{"compound": "C54 TiSi2", "space_group": "Fddd", "system": "-3% biaxial strain in the (010) plane", "method": "SevenNet-l3i5 (machine-learned potential)", "total energy per atom referenced to zero strain [meV atom⁻¹]": 31.46, "average in-plane stress (σxx + σyy)/2 (tensile > 0) [GPa]": -12.63}
{"compound": "orthorhombic YSc2InN4", "space_group": "No. 25", "system": "+2.4% equibiaxial strain in (001)", "method": "SevenNet-0 (machine-learned potential)", "average volume per atom [Å3/atom]": 13}